crystal & symmetry & case & method & result \\
\hline
ordered Mg$_{0.2}$Hg$_{0.8}$Te & I-4 & temperature: 300 & Boltzmann equation in r²SCAN+rVV10 & mean width of the phonons, as a share of their frequency, at 300 K by the Boltzmann equation in r2SCAN 10.11 % \\
CoLa$_2$O$_4$ & P4$_2$/ncm & temperature: 300, grain: 50 & Boltzmann equation in r²SCAN & mean width of the phonons, as a share of their frequency, at 300 K by the Boltzmann equation in r2SCAN 5.27 %; share of the lattice thermal conductivity that is tunnelling between modes at 300 K by the Boltzmann equation in r2SCAN 25.29 % \\
Tc$_2$TiSb & Fm-3m & temperature: 300 & Boltzmann equation in r²SCAN & mean width of the phonons, as a share of their frequency, at 300 K by the Boltzmann equation in r2SCAN 0.36 %; share of the lattice thermal conductivity that is tunnelling between modes at 300 K by the Boltzmann equation in r2SCAN 1.12 % \\
HfFeI$_6$ & P-31c & - & Boltzmann equation in r²SCAN+rVV10 & mean width of the phonons, as a share of their frequency, at 300 K by the Boltzmann equation in r2SCAN 14.12 % \\
BaBF$_5$ & Pmn2$_1$ & - & Boltzmann equation in r²SCAN & mean width of the phonons, as a share of their frequency, at 300 K by the Boltzmann equation in r2SCAN 19.34 % \\
SrH$_2$Cl$_4$ & Fdd2 & temperature: 300 & Boltzmann equation in r²SCAN & mean width of the phonons, as a share of their frequency, at 300 K by the Boltzmann equation in r2SCAN 15.18 % \\
HgAg$_6$Br$_8$ & Fm-3m & - & Boltzmann equation in r²SCAN & mean width of the phonons, as a share of their frequency, at 300 K by the Boltzmann equation in r2SCAN 22.63 % \\
VLiCl$_4$ & P2/c & temperature: 300 & Boltzmann equation in r²SCAN+rVV10 & mean width of the phonons, as a share of their frequency, at 300 K by the Boltzmann equation in r2SCAN 5.04 %; share of the lattice thermal conductivity that is tunnelling between modes at 300 K by the Boltzmann equation in r2SCAN 9.44 % \\
elpasolite-type GaNaK$_2$F$_6$ & Fm-3m & - & Boltzmann equation in r²SCAN & mean width of the phonons, as a share of their frequency, at 300 K by the Boltzmann equation in r2SCAN 19.24 % \\
BiMg$_3$Sb & P3m1 & - & Boltzmann equation in r²SCAN & mean width of the phonons, as a share of their frequency, at 300 K by the Boltzmann equation in r2SCAN 9.60 % \\
Mn5PdS8 & C2/m & temperature: 300 & Boltzmann equation in r²SCAN & mean width of the phonons, as a share of their frequency, at 300 K by the Boltzmann equation in r2SCAN 1.91 %; share of the lattice thermal conductivity that is tunnelling between modes at 300 K by the Boltzmann equation in r2SCAN 5.37 % \\
Sc$_2$GeS & I4$_1$/amd & temperature: 300 & Boltzmann equation in r²SCAN & mean width of the phonons, as a share of their frequency, at 300 K by the Boltzmann equation in r2SCAN 0.52 %; share of the lattice thermal conductivity that is tunnelling between modes at 300 K by the Boltzmann equation in r2SCAN 2.22 % \\
MnCd$_3$Te$_4$ & I-42m & temperature: 300 & Boltzmann equation in r²SCAN & mean width of the phonons, as a share of their frequency, at 300 K by the Boltzmann equation in r2SCAN 1.95 %; share of the lattice thermal conductivity that is tunnelling between modes at 300 K by the Boltzmann equation in r2SCAN 1.82 % \\
sodalite-type tetracalcium trialuminate & - & - & Boltzmann equation in r²SCAN & mean width of the phonons, as a share of their frequency, at 300 K by the Boltzmann equation in r2SCAN 1.40 % \\
Cd$_2$AsI & Pna2$_1$ & - & Boltzmann equation in r²SCAN & mean width of the phonons, as a share of their frequency, at 300 K by the Boltzmann equation in r2SCAN 9.34 % \\
malanite (Pt$_2$CuS$_4$) & - & temperature: 300 & Boltzmann equation in r²SCAN & mean width of the phonons, as a share of their frequency, at 300 K by the Boltzmann equation in r2SCAN 1.68 %; share of the lattice thermal conductivity that is tunnelling between modes at 300 K by the Boltzmann equation in r2SCAN 2.81 % \\
InGa7Bi8 & F-43m & - & Boltzmann equation in r²SCAN+rVV10 & mean width of the phonons, as a share of their frequency, at 300 K by the Boltzmann equation in r2SCAN 0.69 % \\
Ca$_3$Ge$_3$V$_2$O$_{12}$ garnet & - & - & Boltzmann equation in r²SCAN & mean width of the phonons, as a share of their frequency, at 300 K by the Boltzmann equation in r2SCAN 1.80 % \\
MgLiNaCl$_4$ & Imma & - & Boltzmann equation in r²SCAN & mean width of the phonons, as a share of their frequency, at 300 K by the Boltzmann equation in r2SCAN 19.45 % \\
Li2Cd5O5 & Amm2 & temperature: 300 & Boltzmann equation in r²SCAN & mean width of the phonons, as a share of their frequency, at 300 K by the Boltzmann equation in r2SCAN 4.21 %; share of the lattice thermal conductivity that is tunnelling between modes at 300 K by the Boltzmann equation in r2SCAN 7.01 % \\
TlKBr$_4$ & Pnna & - & Boltzmann equation in r²SCAN+rVV10 & mean width of the phonons, as a share of their frequency, at 300 K by the Boltzmann equation in r2SCAN 12.89 % \\
TiMoN2 & P63/mmc & temperature: 300 & Boltzmann equation in r²SCAN & mean width of the phonons, as a share of their frequency, at 300 K by the Boltzmann equation in r2SCAN 2.90 %; share of the lattice thermal conductivity that is tunnelling between modes at 300 K by the Boltzmann equation in r2SCAN 4.00 % \\
CaAg2Te2 & P-3m1 & - & Boltzmann equation in r²SCAN & mean width of the phonons, as a share of their frequency, at 300 K by the Boltzmann equation in r2SCAN 20.12 % \\
ordered Ag$_2$Te$_{0.5}$Se$_{2.5}$ & I4/m & - & Boltzmann equation in r²SCAN+rVV10 & mean width of the phonons, as a share of their frequency, at 300 K by the Boltzmann equation in r2SCAN 13.18 % \\
ordered SiTe$_{0.875}$S$_{0.125}$ & R3m & - & Boltzmann equation in r²SCAN+rVV10 & mean width of the phonons, as a share of their frequency, at 300 K by the Boltzmann equation in r2SCAN 2.45 % \\
Tl$_2$GeSe$_3$ & P-1 & - & Boltzmann equation in r²SCAN+rVV10 & mean width of the phonons, as a share of their frequency, at 300 K by the Boltzmann equation in r2SCAN 11.40 % \\
Tl$_{12}$Rb$_2$Te$_7$ & P-3 & - & Boltzmann equation in r²SCAN & mean width of the phonons, as a share of their frequency, at 300 K by the Boltzmann equation in r2SCAN 8.97 % \\
HgAg$_2$GeSe$_2$S$_2$ & C2 & - & Boltzmann equation in r²SCAN & mean width of the phonons, as a share of their frequency, at 300 K by the Boltzmann equation in r2SCAN 15.23 % \\
Sn2Sb2Se5 & P-3m1 & - & Boltzmann equation in r²SCAN+rVV10 & mean width of the phonons, as a share of their frequency, at 300 K by the Boltzmann equation in r2SCAN 12.83 % \\
BeP$_2$ (beryllium diphosphide) & I4$_1$/amd & temperature: 300 & Boltzmann equation in r²SCAN+rVV10 & mean width of the phonons, as a share of their frequency, at 300 K by the Boltzmann equation in r2SCAN 0.23 %; share of the lattice thermal conductivity that is tunnelling between modes at 300 K by the Boltzmann equation in r2SCAN 0.19 % \\
palmierite-type barium orthovanadate & - & - & Boltzmann equation in r²SCAN & mean width of the phonons, as a share of their frequency, at 300 K by the Boltzmann equation in r2SCAN 8.30 % \\
CaSe3O8 & C2/c & - & Boltzmann equation in r²SCAN+rVV10 & mean width of the phonons, as a share of their frequency, at 300 K by the Boltzmann equation in r2SCAN 2.28 % \\